Calculated properties

Crystal & Space group & System & Method & Remark & Electron band mass [m_e] \\
\hline
C2CaO6Sr & Pmc21 & - & DFT (LDA) & - & 1.09 \\
NaHTeO$_{4}$ & P2$_{1}$/c & - & DFT-PBE & - & 0.59 \\
orthorhombic MgGeN$_{2}$ & Pna2$_{1}$ & +3% biaxial strain in the (001) plane, other dimensions held & DFT-PBEsol & - & 0.22 \\
BaAlSiH & P3m1 & - & rSCAN & - & 0.29 \\
huntite-type LaFe$_{3}$B$_{4}$O$_{12}$ & - & - & revTPSS & not the ground state; doubtful & 7.21 \\
InAlO$_{3}$ & Cm & +0.8% biaxial strain in the (010) plane & DFT-PBEsol & - & 0.25 \\
LuScF6 & P-3m1 & - & DFT-PBEsol & doubtful & 6.54 \\
CSi$_{13}$ & R3 & - & SCAN & - & 0.27 \\
LiLaZrTiO$_{6}$ & P2/m & - & DFT-PBE & - & 0.75 \\
YInAlN$_{3}$ & Imm2 & - & DFT-PBE & - & 0.15 \\
ordered Sn$_{0.25}$Si$_{0.75}$O$_{2}$ & C2/m & - & DFT-PBEsol & - & 0.37 \\
Ba$_{2}$MgBr$_{6}$ & P$\bar{3}$m1 & - & DFT-PBE & - & 0.43 \\
BaCaAsI & Pmm2 & on the lattice of BaCaPI & DFT-PBEsol & - & 0.32 \\
Mg$_{3}$Cd$_{3}$Zn$_{2}$S$_{8}$ & C2/m & at 3 GPa & DFT-PBE & doubtful & 0.27 \\
YB$_{3}$O$_{6}$ & Ibam & +2.4% biaxial strain in the (100) plane, other dimensions held & DFT-PBEsol & - & 0.94 \\
Zr3SiO8 & P4/mmm & on the lattice of Zr3TiO8 & DFT-r2SCAN & - & 0.33 \\
ordered Sn$_{0.5}$Si$_{0.5}$O$_{2}$ & P2$_{1}$/c & +2.4% biaxial strain in the (001) plane, other dimensions held & DFT-r2SCAN & - & 0.29 \\
rutile MgF$_{2}$ & - & +0.8% uniaxial strain along [110] & DFT-r2SCAN & - & 0.53 \\
MnCl$_{2}$ & C2/m & - & rev-vdW-DF2 & doubtful & 2.26 \\
TiSi$_{3}$O$_{8}$ & P3m1 & - & DFT-r2SCAN & doubtful & 4.90 \\
Ga2CS & R3m & - & DFT-PBE & - & 0.32 \\
ordered CdS$_{0.2}$Se$_{0.8}$ & R3m & +2% biaxial strain in the (001) plane & DFT-PBEsol & - & 0.05 \\
ringwoodite (Mg$_{2}$SiO$_{4}$) & - & +5.4% shear strain between [001] and [110] & DFT-PBE & - & 0.38 \\
ordered Sc$_{0.5}$Al$_{0.5}$N & Cm & -1.5% biaxial strain in the (010) plane & DFT-r2SCAN & doubtful & 1.24 \\